Computed values

At the PBEsol level, KLiZnS₂ (space group I-4m2) shows a volume of 20 Å³ per atom.
According to r2SCAN, Ti₃Ga₄ (space group Immm) (+1% uniaxial strain along [100]) has a volume of 16 Å³ per atom.
According to N12, Pd₄Ag₃Al (space group I4/mmm) has a volume of 15 Å³ per atom.
At the PBEsol level, Y₃ScGa₄O₁₂ (space group Pm) shows a volume of 11 Å³ per atom.